DFT results

Al2O3(0001) (α phase, clean surface), surface Al atom (bonded to 6 O; 0.7 Å below the adsorbate-free surface's top heavy atom) beside the adsorbed product of the step SiMe3Cl → SiMe3* + Cl*, coverage 0.73 per nm²
functional: PBEsol ΔSCF on r2SCAN+rVV10 geometries
remark: its lab check passed, but had no case like this; its calibration, in a metal, may not carry over; the product may have lower forms
Al 2p3/2 core-level binding energy (CLBE, from the surface's pre-adsorption vacuum level, aligned to one measured peak): 78.52 eV